Calculated properties

We ran r2SCAN on HSE06 geometries on the N_Ge–V_Ge complex in alpha-Ge (at the measured lattice, charge -2, spin 1/2, about Cs symmetry, nucleus: Ge with 4 Ge at 2.45 to 2.47 Å, 4.32 Å from the atom with the most spin, mean of 2 alike) (remark: probably depends on the cell's size; sensitive to the k-mesh; the isotropic part lacks core polarization) and found that its isotropic ⁷³Ge hyperfine coupling a is -4.86 MHz and its axial ⁷³Ge hyperfine coupling b (A∥ = a + 2b) is -1.00 MHz. We ran PBEsol on HSE06 geometries on Al_Ge in alpha-quartz GeO₂ (charge 0, spin 1/2, about C1 symmetry, nucleus: Ge with 4 O at 1.72 to 1.75 Å, 3.97 Å from the atom with the most spin) (remark: HSE06, which gave the structure, may spread the hole too far; the isotropic part lacks core polarization) and found that its isotropic ⁷³Ge hyperfine coupling a is 5.74 MHz and its axial ⁷³Ge hyperfine coupling b (A∥ = a + 2b) is -0.05 MHz.